(11-20)-oriented rhombohedral Ba1 Rh2 Zn1 surface (R-3m), 4.4 Å thick; r2SCAN meta-GGA; density of states within about 0.2 eV of the Fermi level: 1.073 states/eV per atom
hexagonal Ag3 Sn1 (P6_3/mmc); DFT (PBEsol); bulk modulus: 100 GPa
(11-20)-oriented rhombohedral Co1 Ga4 Ru2 Sc1 surface (R-3m), 4.2 Å thick; DFT (PBEsol); surface energy: 1.54 J/m²
(001)-oriented cubic As1 Pt1 Sb1 surface (P2_13), 6.2 Å thick; N12-SX (remark: doubtful: it includes the strain energy of another functional's geometry); surface energy: 0.99 J/m²
NbWMn4 (F-43m), neutral W-on-Mn antisite, 24-atom cell; HSE06 hybrid DFT; density of states within about 0.4 eV of the Fermi level: 0.584 states/eV per atom; spin polarisation near the Fermi level: 10.06 %; net spin moment of the cell: 31.04 μB; largest spin moment on one atom: 2.757 μB
tetragonal Ca2 Co1 Ni1 O2 (I-42m); HSE06 hybrid DFT (remark: doubtful: it includes the strain energy of another functional's geometry); formation energy: -1.47 eV per atom
(110)-oriented orthorhombic Mo2 Ni1 Rh1 surface (Pmmm), 4.4 Å thick; vdW-DF-cx (remark: doubtful: it includes the strain energy of another functional's geometry); surface energy: 2.86 J/m²
rhombohedral Ga1 Te1 (R-3m), free-standing 2D crystal, 2 monolayers; HSE06+D3; mean distance to the nearest neighbour: 2.554 Å; height between the outermost atoms: 13.53 Å; mean spacing of the layers: 8.590 Å
(110)-oriented tetragonal Al4 Mn1 surface (I4/m), 4.4 Å thick; DFT (PBEsol); net magnetic moment: 0.49 μB per atom
(11-20)-oriented rhombohedral Cu1 Rh3 surface (R-3m), 6.7 Å thick; MACE-MPA-0 (machine-learned potential); surface energy: 2.20 J/m²
triclinic Ag2 As1 Se4 Sn1 (P1), neutral missing Ag atom (site 1 of 2), 32-atom supercell, elemental reference states; r²SCAN+D3(BJ)-ATM (remark: doubtful: it includes the strain energy of another functional's geometry); formation energy: 0.32 eV
GeBiGaTe4 (C2/m), sheet, 1 layer; r²SCAN+SOC (remark: doubtful: it includes the strain energy of another functional's geometry); formation energy: -0.10 eV per atom
Au1 Ta1, (101)-oriented slab, slab thickness ca. 12 Å, Miller indices {111} in the underlying cubic lattice, Nb substitution at the outermost Ta positions; HISS; density of states within about 0.2 eV of the Fermi level: 0.524 states/eV per atom
rhombohedral Co5 Fe3 (R-3m), neutral missing Fe atom (site 2 of 2), 32-atom simulation cell, Fe-rich chemical potentials; PET-OMat-S (machine-learned potential); formation energy: 1.73 eV
tetragonal Ge2 Mg6 Sr1 (P4/mmm), Bi-for-Ge substitution, substitution level 1/8; r2SCAN meta-GGA; lattice constant a: 4.499 Å; lattice constant c: 10.49 Å; mean distance from the doped site to its 5 nearest neighbours: 2.940 Å; change in volume per atom: 2.266 %
CaLaO4 (Cm), (010) surface, 4.0 Å film; DFT (PBEsol); calculated band gap: 0.00 eV